First-principles data

With DFT-r2SCAN, we obtain for Fe<sub>2</sub>Se<sub>3</sub> (diiron triselenide) (C2/m, no. 12) a mean Bader charge (Fe) of 1.07 e and a mean Bader charge (Se) of -0.72 e.
Calculations on Ba2Mn2PuN6 (#166) with DFT-r2SCAN yield a mean Bader charge (Ba) of 1.51 e, a mean Bader charge (Mn) of 1.27 e, a mean Bader charge (Pu) of 2.11 e and a mean Bader charge (N) of -1.28 e.
Calculations on NbCrFe (Amm2, no. 38) with DFT-r2SCAN yield a mean Bader charge (Nb) of 0.77 e, a mean Bader charge (Cr) of -0.19 e and a mean Bader charge (Fe) of -0.59 e.
Calculations on Hf<sub>3</sub>Ru<sub>4</sub>Zn (P4/mmm, no. 123) with DFT-r2SCAN yield a mean Bader charge (Hf) of 1.57 e, a mean Bader charge (Ru) of -1.23 e and a mean Bader charge (Zn) of 0.22 e.
Calculations on La<sub>3</sub>Zn<sub>4</sub>In<sub>4</sub> (Immm, no. 71) with DFT-r2SCAN yield a mean Bader charge (La) of 1.35 e, a mean Bader charge (Zn) of -0.61 e and a mean Bader charge (In) of -0.40 e.
Calculations on Ba<sub>2</sub>Mg<sub>4</sub>AuGe<sub>3</sub> (P-4m2, no. 115) with DFT-r2SCAN yield a mean Bader charge (Ba) of 1.23 e, a mean Bader charge (Mg) of 1.50 e, a mean Bader charge (Au) of -1.50 e and a mean Bader charge (Ge) of -2.31 e.
With DFT-r2SCAN, we obtain for Sc<sub>4</sub>TiSb<sub>5</sub> (I4/mmm, no. 139) a mean Bader charge (Sc) of 1.57 e, a mean Bader charge (Ti) of 1.36 e and a mean Bader charge (Sb) of -1.53 e.
Calculations on La2Nb3Si4 (P21/c) with DFT-r2SCAN yield a mean Bader charge (La) of 1.28 e, a mean Bader charge (Nb) of 0.78 e and a mean Bader charge (Si) of -1.22 e.
With DFT-r2SCAN, we obtain for BaGeOF<sub>4</sub> (Pbcm, no. 57) a mean Bader charge (Ba) of 1.76 e, a mean Bader charge (Ge) of 2.70 e, a mean Bader charge (O) of -1.32 e and a mean Bader charge (F) of -0.78 e.
With r2SCAN+rVV10, we obtain for Ba7AgBi2O2 (I4/mmm) a mean Bader charge (Ba) of 1.22 e, a mean Bader charge (Ag) of -1.87 e, a mean Bader charge (Bi) of -1.86 e and a mean Bader charge (O) of -1.49 e.
Calculations on Pr<sub>2</sub>Ni<sub>12</sub>As<sub>7</sub> (P-6, no. 174) with DFT-r2SCAN yield a mean Bader charge (Pr) of 1.54 e, a mean Bader charge (Ni) of 0.04 e and a mean Bader charge (As) of -0.51 e.
Calculations on Hf<sub>2</sub>TaVGe<sub>2</sub> (Immm, no. 71) with DFT-r2SCAN yield a mean Bader charge (Hf) of 1.36 e, a mean Bader charge (Ta) of 0.28 e, a mean Bader charge (V) of 0.53 e and a mean Bader charge (Ge) of -1.77 e.
With DFT-r2SCAN, we obtain for Sr<sub>4</sub>Ru<sub>3</sub>O<sub>12</sub> (Pmn2<sub>1</sub>, no. 31) a mean Bader charge (Sr) of 1.65 e, a mean Bader charge (Ru) of 2.13 e and a mean Bader charge (O) of -1.08 e.
With DFT-r2SCAN, we obtain for Zr<sub>3</sub>TaPd<sub>12</sub> (P4/mmm, no. 123) a mean Bader charge (Zr) of 1.80 e, a mean Bader charge (Ta) of 1.52 e and a mean Bader charge (Pd) of -0.58 e.
Calculations on Y5Ni2In4 (Pbam) with DFT-r2SCAN yield a mean Bader charge (Y) of 1.49 e, a mean Bader charge (Ni) of -1.42 e and a mean Bader charge (In) of -1.15 e.
Calculations on Cs<sub>3</sub>Ce<sub>2</sub>AgSe<sub>6</sub> (C2/m, no. 12) with r2SCAN+rVV10 yield a mean Bader charge (Cs) of 0.77 e, a mean Bader charge (Ag) of 0.44 e, a mean Bader charge (Ce) of 1.87 e and a mean Bader charge (Se) of -1.08 e.